First-principles data

Crystal, Space group, Method, Energy offset between the first and second valence bands [eV]
BaCuSbSe3, #11, r²SCAN+rVV10, 0.12